Calculated properties

A neutral As atom on C's site in H-saturated diamond(110) (1.07 nm² cell) was studied in r²SCAN+rVV10 (remark: a carrier lies partly on the slab's underside; its electronic state is in doubt), where its avg. As-host bond length (As in atomic layer 2) equals 1.80 Å, its average bond length between As in the third atomic layer and its host neighbors equals 1.77 Å, its d̄_As-host, fourth atomic layer equals 1.77 Å and its mean As-host bond length, fifth atomic layer equals 1.76 Å.